Calculated properties

Crystal, Symmetry, System, Theory, Remark, Result
dissociation of adsorbed N2O into adsorbed N2 and O on PF3-precovered Ir(111) (2.9 PF3 per nm²), -, periodic surface cell of 1.03 square nanometres, harmonic transition-state theory on rev-vdW-DF2, this method missed its lab check on clean surfaces' barriers, "log₁₀ of the forward rate constant kf (s⁻¹) at 200 °C 12.0; log₁₀ of the forward rate constant kf (s⁻¹) at 300 °C 12.2; log₁₀ of the forward rate constant kf (s⁻¹) at 400 °C 12.3; 300 °C reverse rate constant per site at unit coverages, log10(k/s⁻¹) -7.0; log10(reaction probability per collision from the gas) at 300 °C, site blocking by the layer ignored 0.0"
bilayer of α-In2Se3-type Ga2S3 (fourfold side down) sliding from AbBcA BaAcB to AbBcA CbBaC stacking, -, "site order: bottom to top, uppercase = anion", rev-vdW-DF2, not checked against measurements, peak interlayer shear stress (out of AbBcA BaAcB stacking) 315 MPa
Ru2Si, "Pnma, orthorhombic", "free-standing (010) slab, 0.8 nm thick,, 4-layer slab at 300 K, current in the [100] direction", RPBE on rescaled r2SCAN geometries, not checked against measurements, ballistic-limit G/W 3.33 G₀/nm; area-normalized ballistic conductance 0.318 ×10¹⁵ S/m²; ballistic G/A as a fraction of the bulk value 0.637; conductivity normalised by its bulk value at the same constant τ 0.455
bare (001)-oriented monoclinic ZrO2 surface, -, "ordered monolayer of C6H6O (R-OH → RO* + H*, R = phenyl, H* on a surface anion)", optB88-vdW on rev-vdW-DF2 geometries, "not checked against measurements; the surface may rebuild to a lower form; a small difference, which magnifies errors", "incremental reaction energy per added molecule (2.48 → 3.73 nm⁻², negative if exothermic) -2.2 eV"
rutile germanium oxide, -, "Fe interstitial defect, in the most stable geometry along its diffusion pathway", hybrid DFT (HSE06), not checked against measurements, "relaxation volume of the defect with charge +2, electron chemical potential at the VBM 13.8 Å^3; relaxation volume at charge +2, Fermi level at the bottom of the conduction band 30.8 Å^3"
(111) face of bare silver, -, "ordered monolayer of the amine C18H39N (R-NH2 → RNH2*, R = octadecyl), coverage 4.63 molecules nm⁻², 1 per surface cell", r2SCAN+rVV10 on rev-vdW-DF2 geometries, not checked against measurements, energy of reaction per attached molecule starting from the unfunctionalised substrate and the gas (negative if downhill) -2.00 eV; bare-surface work function Φ0 4.53 eV
4H-carborundum, "P6_3mc, hexagonal", "Ti-O pair (Ti_Si–O_C), 4H polytype, charge -1, spin 1/2, on the hexagonal site of C and the quasi-cubic site of Si, about Cs symmetry, nucleus: C with 3 Si at 1.84 to 1.86 Å and 1 Ti at 2.30 Å, 2.3 Å from the atom with the most spin", r2SCAN on HSE06 geometries, in a test radical the isotropic part was over 25% off the all-electron value, isotropic ¹³C hyperfine coupling constant -8.12 MHz; b(¹³C) (where A∥ = a + 2b) -0.56 MHz
2H-molybdenum(IV) selenide, -, "K interstitial defect, best-case growth conditions for incorporation, μ_K = -1.52 eV with the elemental standard state as zero", r2SCAN+rVV10 with HSE06 band edges, a lower state may be missing; not converged with the cell's size; not checked against measurements, "defect formation energy ΔHD,q (q = +1, EF = EV) 1.72 eV; ΔHf (EF = E_VBM + Eg/2) 2.41 eV"
ordered Mg0.75Cd0.25Te, "P-43m, cubic", "substitutional Pt on the Mg site, alloy with an ordered atomic arrangement", r2SCAN+rVV10 with HSE06 band edges, a charge may not be stable, most positive stable charge state 2 e; lower limit of the stable charge states -2 e
reaction SiH(CH3)3* → SiH(CH3)2* + CH3* on Ru(0001) precovered with 3.1 Me-amd per nm², -, "1.59 nm² cell, Me-amd: N,N'-dimethylacetamidinate", rev-vdW-DF2, "this method missed its lab check on clean surfaces' barriers; the barrier may be too high, as the path starts above the reactants' lowest state; the barrier may be too low, as DFT didn't follow the whole path", activation energy from the adsorbed reactant 2.42 eV; ETS relative to the gas-phase reactant 2.03 eV
bare Rh(111), -, "ordered monolayer of the phosphonic acid C18H39O3P (R-PO(OH)2 → RPO3* + H2, R = octadecyl), 4.02 molecules per nm², 1 per cell", rev-vdW-DF2, this kind of calculation missed its lab check; such changes were mostly too negative, work function shift relative to the uncoated surface -1.12 eV
"amorphous multicomponent oxide with In, Ga and Zn cations in a mole ratio of 1:1:4", -, "Zn atom (neighbours O at 1.87, 1.88 and 1.88 Å; nearest metal Zn at 2.99 Å; 2.47 Å from the defect) at an O vacancy (charge +2; the missing O was bonded to 4 Zn; nearest metals Zn at 1.9 Å, Zn at 2.0 Å, Zn at 2.2 Å, Zn at 2.5 Å and Zn at 3.4 Å)", HSE06 ΔSCF on r2SCAN geometries, "not checked against measurements; a learned potential made the glass; includes a lasting rearrangement of the glass; without the cell's charged background, about 0.2 eV higher per unit of positive charge", XPS chemical shift ΔEb of the Zn 2p level relative to its mean in the defect-free film 0.81 eV
"Si-doped AlSb (F-43m, 5.4×10²⁰ cm⁻³, 3.12% of Sb sites substituted)", -, "regular array of uncharged dopant atoms, r2SCAN+rVV10-optimized cell of the undoped host, spin-orbit effects omitted", TASK on r2SCAN geometries, not checked against measurements, impurity scattering potential for holes (rms matrix element times cell volume) at q = 0.51 Å⁻¹ and 0.21 eV from the valence band edge 34 eV Å³
(111) face of bare aluminum, -, "ordered monolayer of the alkyne C14H26 (R-C≡CH → RCC* + ½ H2, R = dodecyl), coverage 4.15 molecules nm⁻², 2 per surface cell", rev-vdW-DF2, this kind of calculation missed its lab check; such tilts were far too large, average angle between the molecular tails and the surface normal 42.5 deg
a-GaZnO (Ga:Zn = 5:1), -, "Ga atom (bonded to 5 O; 3.69 Å from the defect) at an O vacancy holding one H (charge +1; as H on metal; the missing O was bonded to 3 Ga; nearest metals Ga at 1.9 Å, Ga at 2.0 Å, Ga at 2.3 Å, Ga at 3.4 Å and Ga at 3.4 Å)", LAK on r2SCAN geometries, such values missed their lab check; a learned potential made the glass, C_Q(⁷¹Ga) 16.0 MHz
HfSiO4 (hafnium orthosilicate), "I4_1/amd, tetragonal", "La-La pair (La_Hf–La_Hf), charge -1, spin 1/2, about C2h symmetry, nucleus: Hf with 8 O at 2.07 to 2.33 Å, 4.51 Å from the atom with the most spin, mean of 2 alike", r2SCAN on HSE06 geometries, the isotropic part lacks core polarization, ¹⁷⁷Hf isotropic hyperfine parameter a_iso -1.02 MHz; dipolar ¹⁷⁷Hf hyperfine coupling constant T (A∥ = a_iso + 2T) 1.69 MHz
the reaction CH2CHCC* → CHCHCC* + H* on Al/Ru-terminated RuAl(110), -, -, rev-vdW-DF2, -, "dTS(C-H), breaking bond 1.55 Å; transition-state imaginary-mode wavenumber with immobile slab atoms, sign dropped 775 1/cm; Bader charge on the adsorbate in the transition state (net) -1.56 e; zero-point energy contribution to the forward activation barrier -0.12 eV"
2H-tungsten(IV) selenide, -, "P-Nb pair (P_Se–Nb_W), 2H polytype, at the measured lattice, charge 0, atom: Se with 2 W at 2.53 Å, 1 Nb at 2.59 Å and 1 P at 3.21 Å, 2.6 Å from the defect", DFT (r2SCAN), -, net Bader charge on Se in the ground state -0.60 e
interface-adjacent O interstitial in the Al2SiO5/GaN(0001) heterostructure, -, "5.4 Å into the GaN from interface 2, the N face, (000-1), of GaN against Al2SiO5, bonded to 4 Ga at charge +2, bonded to 3 Ga at charge -2", hybrid DFT (HSE06), one site in one model; this method missed its lab check; includes rebonding, "total mass-weighted displacement, 0/-2 9.6 amu^½ Å"
ferroelectric o-phase (Pca21) ZrO2 (001) layer between two grounded Mo (110) contacts, -, "8 cation planes thick, bcc Mo strained to fit the film, abrupt single-domain model, polarization counted from cubic fluorite, with 1 O added for each outermost cation at its top interface", LDA on r2SCAN+rVV10 geometries, "not checked against measurements; such voltages were far off in lab checks, mostly with the wrong sign", "built-in potential Vbi (n-type Schottky barrier at the top electrode minus that at the bottom, at D = 0) 0.14 V"
clean (010) surface of β-Ga2O3, -, "surface Ga atom (bonded to 3 O, and to C of the adsorbate; 0.1 Å above the adsorbate-free surface's top heavy atom; one of 2 alike) beside reacted AlEt3 (split into C4H10Al (on Ga and O) and C2H5 (on Ga)), coverage = 0.73/nm2", HSE06 ΔSCF on r2SCAN+rVV10 geometries, "its lab check passed, but had no case like this; the surface is metastable, as it has a lower form; its calibration, in a metal, may not carry over; other products may be lower", BE(Ga 2p3/2) relative to E_vac of the surface prior to adsorption (single-line experimental calibration) 1122.84 eV
"Si(111)-(2×2) in the adatom/rest-atom reconstruction, adsorbate-free", -, "etch step NF3(g) → F (on 1 Si) + NF2 (on 1 Si) (NF3 breaking its N-F bond), in-plane supercell area: 1.54 nm2", rev-vdW-DF2//r2SCAN+rVV10, not checked against measurements, "barrier height measured from the adsorbed state 0.22 eV; saddle-point energy relative to the separated reactants 0.03 eV; reverse barrier 4.72 eV; maximum energy climb along the reaction path, from any state to a later one 0.22 eV"
AuAl2, Fm-3m, "Ta migration by the vacancy mechanism, on Al's site, paired with a vacancy of Al, rich limits set by the pure elements or spontaneous vacancies, ignoring other compounds", DFT (r2SCAN), this method missed its lab check; diffusion in real samples may be far faster, Au-rich activation energy for diffusion via equilibrium vacancies 2.43 eV; Al-rich activation energy for diffusion via equilibrium vacancies 3.16 eV
layered hexagonal (held flat) GaN with Lu on 33.3% of the cation sites, -, "clamped to the wurtzite phase's (0001) plane at +1% biaxial strain, one quasi-random Ga32Lu16N48 cell", r2SCAN+rVV10, -, "volume/cation 24.48 Å^3; axial ratio c/a 1.450; in-plane film stress, averaged over the two in-plane directions (tensile > 0) -12.6 GPa"
GaN capped with SiO2 on its polar surfaces, -, O atom (bonded to 1 Si at 1.59 Å and 1 Ga at 1.78 Å with an angle of 123°; 2.8 Å from the defect's centre; 1.5 Å into the amorphous SiO2 from the interface at the N face (000-1) of GaN) at an N dangling bond (backed by three Ga) with S in place of the N (charge 0; 0.4 Å into the GaN from the interface at the N face (000-1) of GaN) in a stack, r2SCAN ΔSCF on HSE06 geometries, atoms' shifts narrowly missed their lab check; one small model of the interface, defect-induced shift in the O 1s binding energy of the same atom -0.35 eV
hexagonal lanthanum(III) oxide, "P-3m1, trigonal", "Si-Al pair (Si_La–Al_La), most stable configuration of each charge state", hybrid DFT (HSE06), depends on the cell's size; not checked against measurements, "change in defect formation energy at -1.5% volumetric strain under hydrostatic deformation, charge state -1, Fermi level at the VBM 28 meV; change in defect formation energy at +1.5% volumetric strain under hydrostatic deformation, charge state -1, Fermi level at the VBM -86 meV; formation energy at -2% (001) biaxial strain relative to the unstrained crystal, charge state -1, Fermi level at the valence band maximum -469 meV; formation energy at +2% (001) biaxial strain relative to the unstrained crystal, charge state -1, Fermi level at the valence band maximum -24 meV; change in defect formation energy at -1% strain under uniaxial stress along [100] for charge state -1, most favorable orientation, Fermi level at the VBM -111 meV; change in defect formation energy at +1% strain under uniaxial stress along [100] for charge state -1, most favorable orientation, Fermi level at the VBM -25 meV"
β-Si3N4(0001) with NH2 and NH coverages of 6.0 and 6.0 nm⁻², -, "band of the scissor of NH2 bonded to Hf and Si (3 modes per cell) at the reacting site after the step N-H* + HfCl4 → N-HfCl3* + HCl, slab model with a cell area of 1.5 nm²", r2SCAN+rVV10, such values missed their lab check in r2SCAN+rVV10; the product may have lower forms, ω_harm (lowest mode of the band) 1547 1/cm; ν̃_harm of the band's highest-wavenumber component 1571 1/cm
cubic BAs, F-43m, "Si on B's site next to a vacancy of B, in its lowest form at each charge", hybrid DFT (HSE06), the spin is unsure; not checked against measurements, "acceptor ionization energy (0/−) 0.77 eV; pressure coefficient of ε(0/-1) − EV -3 meV/GPa; pressure dependence of the (0/-1) level depth below EC, d(EC − ET)/dP -4 meV/GPa"
*CH3C(CH2)CH3 → *CH3C(CH)CH3 + *H over Ni(111), -, -, RPBE//rev-vdW-DF2, not checked against measurements, reaction energy with each species adsorbed separately 0.02 eV
near-interface O vacancy in SiO2/Si(001), -, "at a depth of 3.1 Å in amorphous SiO2 from interface 2, 2-fold coordinated by Si", hybrid DFT (HSE06), one site in one model; one charge is only metastable; its rebonding leaves an atom further out short of a bond; the defect moves or rebonds away from this site; this method missed its lab check, "defect level for the vertical transition from charge -2 to -1, measured from the silicon valence band edge 0.94 eV; structural relaxation energy after vertical charging, q = -2 to q = -1 1.36 eV; total mass-weighted displacement, -1/-2 3.0 amu^½ Å"
Nb5B6, "Cmmm, orthorhombic", cell chosen so that a < b, DFT-PBEsol, -, cell length a 3.1403 Å; lattice parameter b 22.6864 Å; c-axis lattice parameter 3.2821 Å
gaseous SbCl3(NHMe2), -, name: trichloro(dimethylamine)antimony, ωB97X-D3(BJ), -, largest chlorine–antimony–nitrogen bond angle 169 deg